First-principles data

| formula | space group | case | theory | 600 K Seebeck coefficient when doped to 1e+18 carriers per cubic centimeter [μV K⁻¹] | 600 K Seebeck coefficient when doped to 1e+19 carriers per cubic centimeter [μV K⁻¹] | 600 K Seebeck coefficient when doped to 1e+20 carriers per cubic centimeter [μV K⁻¹] | 600 K Seebeck coefficient when doped to 1e+21 carriers per cubic centimeter [μV K⁻¹] |
|---|---|---|---|---|---|---|---|
| Bi₂ZnZrO₆ | No. 146 | hole transport | r2SCAN + SOC | 822 | 624 | 425 | 226 |
| BiPO₄ | No. 11 | hole transport | r2SCAN + SOC | 683 | 485 | 294 | 141 |